LDA predicts that NaSi2N3 (Cmc21) (+2.25% shear strain between [100] and [001]) has an energy relative to the unstrained structure of 1.523 meV atom⁻¹ and a τ_shear of 2.091 GPa.

PET-OMAD-S (machine-learned potential) gives mercury(II) sulfide (HgS) (#152) a ΔE_f of -0.1 eV/atom. Experiment gives it a formation enthalpy of -58.2 kJ/mol, or -0.302 eV/atom (α (cinnabar), 298 K).